Computed values

Task: estimate the PBEsol result for intermetallic Sc2HfCu (P4/mmm).
Answer: density of states within about 0.2 eV of the Fermi level 1.055 states/eV per atom, mean Fermi velocity 2.810 10⁵ m/s, shear modulus (Hill average) 43.90 GPa, Young's modulus (Hill average) 112.7 GPa, elastic constant C11 154.0 GPa and elastic constant C12 42.62 GPa

Q: What does PBEsol+DMFT give for an aluminum substitutional on nickel (site 1 of 4) in intermetallic Fe2PtNi2 (P4mm) (25% Al-doped)?
A: The largest lasting moment of a d shell in the paramagnet is 2.431 μB and the largest instantaneous moment of a d shell is 2.703 μB.

Task: estimate the PBEsol result for K2Au2ZrTe4 (potassium gold zirconium telluride) (C222).
Answer: transverse speed of sound in a polycrystal 1.305 km/s and elastic Debye temperature 137.9 K

Q: What does PBEsol give for a (100)-oriented surface of SrMgZnGe2 (strontium magnesium zinc germanide) (I-4m2) (6.6 Å thin film)?
A: The work function is 3.84 eV.

Q: What does HSEsol give for BeZnS2 (Pmc21)?
A: The computed band gap is 4.24 eV.

Task: estimate the r²SCAN result for the (010) surface of Ni3Sb2As2 (P21/c) (6.4 Å film).
Answer: density of states within about 0.2 eV of the Fermi level 0.938 states/eV per atom

Task: estimate the HSE06 result for intermetallic WRuCu2Al6 (Amm2) (remark: doubtful: it includes the strain energy of another functional's geometry).
Answer: formation energy -0.23 eV per atom

Task: estimate the vdW-DF2 result for the (100) surface of La4RuAu (C2/c) (8.3 Å film).
Answer: work function 1.80 eV